With ωB97X-D3(BJ), we obtain for gaseous Ga(CH2Ph)Cl2⁺ (doublet, cation of: (benzyl)dichlorogallium) a stockholder (Hirshfeld) charge on Ga of 0.57 e, a Hirshfeld charge on the benzyl ligand of 0.66 e, a partial charge per Cl atom (Hirshfeld) of -0.12 e, a Hirshfeld spin population ρ_spin(Ga) of 0.08, a Hirshfeld spin population on the benzyl ligand of 0.87 and a Hirshfeld atomic spin population of each Cl of 0.03.
With ωB97M-V/SMD//B3LYP-D4, we obtain for the Ge-O bond-breaking step in wet etching of GeO2 (modeled by the GeCl2(OH)-OGeH3 cluster) by liquid water (3 further explicit waters, in pure water, associative path) (remark: this method missed its lab check) a ΔG‡ of TS4 (Ge–O bond scission) measured from the separated reactants at 25 °C of 29.4 kJ mol⁻¹ and a ΔG of the product complex vs. separated reactants (25 °C) of 17.9 kJ mol⁻¹.
With r2SCAN+rVV10, we obtain for In/Nb co-substituted Pca2₁ ZrO2 (In on 3.12% of cation sites, Nb on 3.12% of cation sites) (stress-free, one quasi-random Zr30InNbO64 cell, uniform polarization reversal with the polar and spacer layers swapping roles) (remark: not checked against measurements; the band's highest image may be no saddle; another path to the same state is lower) an energy barrier for polarization reversal of 96.9 meV per formula unit.
Calculations on the reaction Mo(CH2CHCH2)Cp(CO)2* → MoCp(CO)2* + CH2CHCH2* on Mo(110) precovered with 11.4 H per nm² (1.75 nm² cell) with RPBE//rev-vdW-DF2 (remark: an adsorbed state may be short-lived; the path may rise further; only an estimate, as no saddle converged) yield an activation barrier relative to the adsorbed reactant of 0.27 eV.
With RPBE, we obtain for Cu segregated to the coincidence interface between Mo(110) and TiN(001) (one solute atom per 0.84 nm², matched at 12:10 surface cells, rotated by 26.2°, TiN strained by -1.9% and -4.1%) (remark: the same calculation in r2SCAN missed its lab check; an idealized interface, with no sites tried inside the TiN; the fracture surfaces are metastable) a solute-induced change in the work of separation per solute atom in the Rice-Wang model, solute on the TiN side after fracture (negative = embrittling) of 1.91 eV.
Calculations on the gas-phase dissociative ionization e⁻ + IrH2Cl → IrH2⁺ + Cl + 2 e⁻ with PBE0-D3(BJ)//ωB97X-D3(BJ) (remark: not checked against measurements) yield a thermochemical threshold at 0 K of 12.19 eV.
With PBEsol on r2SCAN+rVV10 geometries, we obtain for a wurtzite AlN(0001) capacitor with short-circuited Mo(110) electrodes (12 cation planes thick, bcc Mo strained to fit the film, abrupt single-domain model) (remark: the same calculation in r2SCAN+rVV10 missed its lab check; includes any change in the interface's bonding) a change in electron barrier height on polarisation reversal (pointing away from the electrode minus towards it) of -0.59 eV.
With PBEsol + Boltzmann transport, we obtain for fcc Ir(111) with an O coverage of 3.9 atoms/nm², randomly deposited and annealed (mean of 2 samples, 102 Å² surface cell) (remark: the same calculation in r2SCAN missed its lab check) a fraction of drift momentum lost in surface scattering, 1 - p (0 if specular) of 0.917 and a one surface's contribution to (ρ − ρ0)d in a thick film of 5.39 μΩ cm nm.
With PBE0-D3(BJ) on r2SCAN+rVV10 geometries, we obtain for the reaction Hf-O + H2O → Hf-OH + H-O of one molecule with one Hf-O bond in amorphous HfO2 (at the bond with the lowest transition state found) (remark: barely checked against measurements; a learned potential made the glass; probably about 0.2 eV too low, to judge by coupled cluster on molecules; the search is unsure in glasses with a metal; the molecule may have easier ways to react; the attacked bond doesn't fully break) a transition-state energy above the molecule's lowest state beside the bond of 0.20 eV.
Calculations on the reaction SiClI2* → SiI2* + Cl* on Ni/Si-terminated NiSi(111) with harmonic transition-state theory on optB88-vdW//rev-vdW-DF2 (remark: the same calculation in rev-vdW-DF2 missed its lab check on barriers) yield a log10(kf/s⁻¹) at 200 °C of 10.3, a log10(kf/s⁻¹) at 300 °C of 10.7 and a log10(kf/s⁻¹) at 400 °C of 11.0.
With LAK on r2SCAN geometries, we obtain for an H atom (neighbours Ga at 1.56 Å (which has 3 O); nearest O at 2.65 and 2.67 Å) at an O vacancy holding two H (charge 0; as two H on metals; the missing O was bonded to 1 Ga and 2 Zn; nearest metals Ga at 1.8 Å, Zn at 2.0 Å, Zn at 2.8 Å, In at 2.9 Å and Ga at 3.7 Å) in a-InGaZnO4 at a low density of 4.75 g/cm³ (remark: such values missed their lab check, which had only other elements; a learned potential made the glass) a NQCC C_Q for ²H of 0.077 MHz and an asymmetry parameter of the nuclear quadrupole interaction of 0.02.
With r2SCAN+rVV10, we obtain for the reaction Ge-H* + SiH3Cl → Ge-SiH2Cl* + H2 on H-passivated Ge(100)-2×1 with each dimer atom bonded to one H (1.28 nm² cell) (remark: not checked against measurements) an energy of the adsorbed products relative to the separated reactants of -0.43 eV, a net reaction energy with reactants and products at infinite separation of -0.37 eV and a by-product desorption energy of 0.05 eV.